DFT results

With hybrid DFT (HSE06), we obtain for a complex of a vanadium substitutional on Si and interstitial C in 4H-carborundum (space group No. 186) (4H polytype, charge 0, spin 1/2, on the quasi-cubic site of Si, about Cs symmetry, nucleus: C with 1 C at 1.34 Å, 1 Si at 1.75 Å and 1 V at 1.87 Å, part of the defect, 1.87 Å from the atom with the most spin) a ¹³C hyperfine tensor eigenvalue with the smallest absolute value of 9.77 MHz, a ¹³C hyperfine principal value A2 (intermediate in magnitude) of -11.6 MHz, an A(¹³C) principal value (largest in magnitude) of -16.6 MHz and a core spin-polarisation contribution to the ¹³C Fermi contact term of -6.92 MHz.